With r²SCAN, we obtain for Ag5SbSe5 (C2/m) a states at the Fermi level per eV per atom of its element (Ag 4d) of 0.16, a states at the Fermi level per eV per atom of its element (Sb 5s) of 0.14, a states at the Fermi level per eV per atom of its element (Sb 5p) of 0.15 and a states at the Fermi level per eV per atom of its element (Se 4p) of 0.54.